Calculated properties

Calculations on SnCl$_2$ (#12) with HSE12 yield a calculated band gap of 3.05 eV. Experimentally, SnCl2 (Pnma) has a band gap of 3.9 eV.